Simulation summary

formula & symmetry & case & method & result \\
\hline
BiLaSe & I4/mmm, tetragonal & - & r2SCAN meta-GGA & formation energy -1.64 eV/atom \\
K3Au3P2 & R-3m & temperature: 600, doping: 19 & a relaxation time of 10 fs in r2SCAN & peak power factor with electrons at 600 K for 10 fs 49.2 μW/(cm K²); peak power factor with holes at 600 K for 10 fs 50.9 μW/(cm K²) \\
Sc2RhIr & P4/mmm & - & r2SCAN meta-GGA & magnetic moment 0.00 μB/atom \\
Ge$_{5}$Sb$_{2}$Se$_{8}$ & Cm, monoclinic & - & rev-vdW-DF2 & magnetic moment 0.00 μB/atom \\
Ti2TcPt & Fm-3m & - & DFT (PBEsol) & logarithmic mean energy of the phonons that couple 14.6 meV; London penetration depth without defects 53 nm; coherence length without defects 206 nm; spread of the superconducting gap over the Fermi surface 60 %; product of λ and the phonons' mean square energy 195 meV² \\
perovskite MgKF$_{3}$ & - & - & the Bethe-Salpeter equation (on r2SCAN's bands) & binding energy of the lowest singlet exciton by the Bethe-Salpeter equation 1.610 eV; height of the first bright exciton above the lowest singlet 0.000 meV; total oscillator strength of the first bright exciton 16.32 per nm³; best-polarised oscillator strength of the first bright exciton 16.3 per nm³; height of the lowest singlet exciton above the lowest triplet 287.6 meV \\
CaCdIn6 & Fm-3m & - & r2SCAN meta-GGA & share of sunlight that a flat surface absorbs 12 %; plasmonic quality −ε1/ε2 at 633 nm 2.54; reflectance at 633 nm 89 %; transmittance of daylight through a film 10 nm thick 20 %; contrast of the reflectance between polarisations at 633 nm 0 points \\
Pt$_{4}$NiY & P$\bar{6}$m2, hexagonal & - & r2SCAN meta-GGA & highest vibration at Γ, without the longitudinal shift 249 cm⁻¹; lowest optical vibration 14 cm⁻¹; frequency of Y in step with its own copies 81 cm⁻¹ \\